Computed values

[DFT (PBEsol)] monoclinic AlNbO4 (C2/m), +3% uniaxial strain along [010], other dimensions held: lowest Γ-point phonon frequency excluding acoustic modes (imaginary reported as negative) = 103.0 1/cm, mean high-frequency relative permittivity = 4.213, orientationally averaged refractive index in the long-wavelength limit = 2.053
[PET-OMAD-S (machine-learned potential)] Ga2PtSrSi (I4mm, No. 107): lowest Γ-point phonon frequency excluding acoustic modes (imaginary reported as negative) = 95.21 1/cm
[HSE06 hybrid DFT] ZnMgLa2N (P4/mmm, No. 123), external pressure of 1.5 GPa: lowest Γ-point phonon frequency excluding acoustic modes (imaginary reported as negative) = -72.87 1/cm
[PET-OMAD-S (machine-learned potential)] SiSn (P6_3mc, No. 186): lowest Γ-point phonon frequency excluding acoustic modes (imaginary reported as negative) = 26.29 1/cm
[N12] ZnHgMg2Te4 (Pmm2, No. 25), cell parameters taken from Cd2HgZnTe4: lowest Γ-point phonon frequency excluding acoustic modes (imaginary reported as negative) = 29.10 1/cm
[r2SCAN meta-GGA] half-Heusler CoTiAs: lowest Γ-point phonon frequency excluding acoustic modes (imaginary reported as negative) = 255.0 1/cm, isotropic average of the lattice thermal conductivity tensor at room temperature = 34.30 W/m-K, mean κ_lat of the monoisotopic crystal at room temperature = 35.23 W/m-K
[r2SCAN+D3(BJ)] CdI2-type vanadium diiodide, +3% uniaxial deformation along [1-100]: lowest Γ-point phonon frequency excluding acoustic modes (imaginary reported as negative) = 88.20 1/cm
[rVV10] Hf3Sn2S5Se5 (P3m1): lowest Γ-point phonon frequency excluding acoustic modes (imaginary reported as negative) = 11.75 1/cm
[r2SCAN meta-GGA] AlGa3As2Sb2 (Pmm2, No. 25): lowest Γ-point phonon frequency excluding acoustic modes (imaginary reported as negative) = 54.91 1/cm
[DFT (PBEsol)] Hg2ZnSe3 (P3m1): lowest Γ-point phonon frequency excluding acoustic modes (imaginary reported as negative) = 20.78 1/cm
[r2SCAN meta-GGA] Al2ZnSiN4 (Pm, No. 6): lowest Γ-point phonon frequency excluding acoustic modes (imaginary reported as negative) = 160.7 1/cm
[DFT (PBEsol)] Pd4Au (Immm), +1% biaxial strain in the (010) plane: lowest Γ-point phonon frequency excluding acoustic modes (imaginary reported as negative) = 69.73 1/cm